formula & symmetry & method & remark & ratio of bulk modulus to shear modulus & v_l [km/s] & shear wave velocity [km/s] & mean sound velocity v_m [km/s] & Debye temperature T_D [K] & minimum lattice contribution to the thermal conductivity [W/m·K] \\
\hline
Fe2Al & Cmcm & r²SCAN & metallic, and in good metals electrons carry most of the heat & 2.78 & 5.90 & 2.91 & 3.27 & 420 & 1.2 \\